First-principles data

[HSE06 on r2SCAN geometries] SnO2 (P42/mnm) with F on 1.56% of the O sites (8.6×10²⁰ cm⁻³), periodic array of neutral dopants, at the undoped r2SCAN lattice, no spin-orbit coupling (remark: not checked against measurements): rigid-band Fermi level above the CBM of the pristine host at the same electron density = 1.130 eV, rigid-band DOS at EF of the host at the same n-type carrier concentration = 1.4e+21 per eV per cm³